BN (space group #216), vacancy–C defect pair (Va$_\text{B}$–C$_\text{B}$), charge +1, spin 3/2, about Cs symmetry, nucleus: B with 4 N at 1.53 to 1.58 Å, 1.53 Å from the atom with the most spin, mean of 4 alike | PBEsol on HSE06 geometries | isotropic ¹¹B hyperfine coupling constant -4.55 MHz | dipolar hyperfine coupling T of ¹¹B (A∥ = a$_{iso}$ + 2T) 0.94 MHz | nuclear quadrupole coupling constant of ¹¹B 0.31 MHz | Voronoi spin population of the atom 0.002 electrons